{"formula": "Ba2ThCu2Se5", "sg": "C2/m", "xc": "SevenNet-0 (machine-learned potential)", "remark": "without LO-TO splitting", "highest optical phonon frequency at Γ [1/cm]": 168}
{"formula": "Ti2Co2Cu intermetallic", "sg": "#127", "xc": "PET-OMat-S (machine-learned potential)", "remark": "without LO-TO splitting", "highest optical phonon frequency at Γ [1/cm]": 295}
{"formula": "Pt2PdCu3", "sg": "P4/mmm", "xc": "DFT (PBEsol)", "remark": "without LO-TO splitting", "highest optical phonon frequency at Γ [1/cm]": 242}
{"formula": "ScTi2Fe3 intermetallic", "sg": "#123", "xc": "MACE-MPA-0 (machine-learned potential)", "remark": "without LO-TO splitting", "highest optical phonon frequency at Γ [1/cm]": 314}
{"formula": "ScHfAg intermetallic", "sg": "#62", "xc": "DFT (PBEsol)", "remark": "without LO-TO splitting", "highest optical phonon frequency at Γ [1/cm]": 223}
{"formula": "WPtNi2 intermetallic", "sg": "#119", "xc": "MACE-MPA-0 (machine-learned potential)", "remark": "without LO-TO splitting", "highest optical phonon frequency at Γ [1/cm]": 234}
{"formula": "calcium mercury bromide (CaHgBr2)", "sg": "#166", "xc": "PET-OMat-S (machine-learned potential)", "remark": "without LO-TO splitting", "highest optical phonon frequency at Γ [1/cm]": 226}
{"formula": "Ca2Zn3 intermetallic", "sg": "#127", "xc": "SevenNet-0 (machine-learned potential)", "remark": "doubtful: it relaxed to a cell whose proportions differ from the given one's by over 8%; without LO-TO splitting", "highest optical phonon frequency at Γ [1/cm]": 196}
{"formula": "barium tantalum arsenide (Ba2TaAs3)", "sg": "#63", "xc": "PET-OMAD-S (machine-learned potential)", "remark": "doubtful: it relaxed to a cell whose proportions differ from the given one's by over 8%; without LO-TO splitting", "highest optical phonon frequency at Γ [1/cm]": 256}
{"formula": "AgGa4Al3", "sg": "C2/m", "xc": "DFT (PBEsol)", "remark": "without LO-TO splitting", "highest optical phonon frequency at Γ [1/cm]": 252}
{"formula": "HfZrAuAg", "sg": "P4mm", "xc": "PET-OMAD-S (machine-learned potential)", "remark": "without LO-TO splitting", "highest optical phonon frequency at Γ [1/cm]": 191}
{"formula": "Ta2Pd intermetallic", "sg": "#69", "xc": "MACE-MPA-0 (machine-learned potential)", "remark": "without LO-TO splitting", "highest optical phonon frequency at Γ [1/cm]": 142}
{"formula": "Au2Ag3Cu2 intermetallic", "sg": "#65", "xc": "PET-OMAD-S (machine-learned potential)", "remark": "without LO-TO splitting", "highest optical phonon frequency at Γ [1/cm]": 239}
{"formula": "VFePtPd intermetallic", "sg": "#119", "xc": "DFT (PBEsol)", "remark": "doubtful; without LO-TO splitting", "highest optical phonon frequency at Γ [1/cm]": 214}
{"formula": "Ru2PtNi intermetallic", "sg": "#160", "xc": "DFT (PBEsol)", "remark": "without LO-TO splitting", "highest optical phonon frequency at Γ [1/cm]": 265}
{"formula": "AlIn4P2Sb3", "sg": "#5", "xc": "DFT (PBEsol)", "remark": "without LO-TO splitting", "highest optical phonon frequency at Γ [1/cm]": 397}
{"formula": "PtCaSiGe2", "sg": "#107", "xc": "PET-MAD-S 1.6 (machine-learned potential)", "remark": "without LO-TO splitting", "highest optical phonon frequency at Γ [1/cm]": 358}
{"formula": "Ga5NAs4", "sg": "#44", "xc": "PET-OMAD-S (machine-learned potential)", "remark": "without LO-TO splitting", "highest optical phonon frequency at Γ [1/cm]": 548}
{"formula": "calcium lanthanum telluride (CaLa2Te3)", "sg": "#164", "xc": "PET-OMAD-S (machine-learned potential)", "remark": "without LO-TO splitting", "highest optical phonon frequency at Γ [1/cm]": 174}
{"formula": "hafnium ruthenium platinum silicide (HfRuPtSi2)", "sg": "#119", "xc": "DFT (PBEsol)", "remark": "without LO-TO splitting", "highest optical phonon frequency at Γ [1/cm]": 574}
{"formula": "ZrTaCSn", "sg": "#164", "xc": "DFT (PBEsol)", "remark": "without LO-TO splitting", "highest optical phonon frequency at Γ [1/cm]": 649}
{"formula": "radium cobalt nitride (RaCoN3)", "sg": "#12", "xc": "DFT (PBEsol)", "remark": "without LO-TO splitting", "highest optical phonon frequency at Γ [1/cm]": 1875}
{"formula": "MnFe3Co intermetallic", "sg": "#44", "xc": "DFT (PBEsol)", "remark": "doubtful; without LO-TO splitting", "highest optical phonon frequency at Γ [1/cm]": 268}
{"formula": "Ga5P3As2", "sg": "Imm2", "xc": "MACE-MPA-0 (machine-learned potential)", "remark": "without LO-TO splitting", "highest optical phonon frequency at Γ [1/cm]": 355}
{"formula": "NbRuNiAl intermetallic", "sg": "#216", "xc": "PET-OMat-S (machine-learned potential)", "remark": "without LO-TO splitting", "highest optical phonon frequency at Γ [1/cm]": 284}
{"formula": "PdAgZnIn intermetallic", "sg": "#216", "xc": "PET-OMat-S (machine-learned potential)", "remark": "without LO-TO splitting", "highest optical phonon frequency at Γ [1/cm]": 145}
{"formula": "strontium palladium phosphide (SrPdP)", "sg": "#194", "xc": "DFT (PBEsol)", "remark": "without LO-TO splitting", "highest optical phonon frequency at Γ [1/cm]": 317}
{"formula": "strontium rhodium palladium phosphide (SrRhPdP2)", "sg": "#119", "xc": "MACE-MPA-0 (machine-learned potential)", "remark": "without LO-TO splitting", "highest optical phonon frequency at Γ [1/cm]": 297}
{"formula": "TaNbWMo intermetallic", "sg": "#216", "xc": "PET-MAD-S 1.6 (machine-learned potential)", "remark": "without LO-TO splitting", "highest optical phonon frequency at Γ [1/cm]": 208}
{"formula": "rubidium scandium oxide (RbScO2)", "sg": "#122", "xc": "DFT (PBEsol)", "remark": "without LO-TO splitting", "highest optical phonon frequency at Γ [1/cm]": 728}
{"formula": "hafnium nickel selenide (Hf6NiSe2)", "sg": "#189", "xc": "PET-OMat-S (machine-learned potential)", "remark": "without LO-TO splitting", "highest optical phonon frequency at Γ [1/cm]": 218}
{"formula": "rubidium osmium oxide (Rb2OsO4)", "sg": "#121", "xc": "DFT (PBEsol)", "remark": "without LO-TO splitting", "highest optical phonon frequency at Γ [1/cm]": 879}